Simulation summary

C$_{10}$H$_4$Br$_2$N$_4$S$_4$ (P2$_1$/c), at p = 3 GPa | DD-RSH-CAM | theoretical band gap: 2.55 eV